HSE06 ΔSCF on r2SCAN geometries gives Be on Ga's site next to Sn on Ga's site in wurtzite GaN (space group P63mc) (charge 0, atom: N with 1 Be at 1.86 Å, 2 Ga at 1.95 Å and 1 Sn at 2.03 Å, 1.9 Å from the defect) (remark: such values missed their lab check) a N 1s XPS chemical shift relative to the defect-free host of -0.01 eV.
HSE06 ΔSCF on r2SCAN+rVV10 geometries predicts that an N atom (bonded to 2 C and Hf; one of 2 alike) of intact adsorbed HfCp(NMe2)3 on surface-fluorinated (-111)-oriented monoclinic HfO2 (fluorine areal density 18.3 nm⁻²) (surface coverage 0.76 nm⁻²) (remark: not checked against measurements; the surface is metastable, as it has a lower form; a bond of the surface opens) has a N 1s core-level shift (CLS) vs. N bonded to 2 C and Hf in gas-phase CpHf(NMe2)3, averaged over 3 such atoms of 1.38 eV.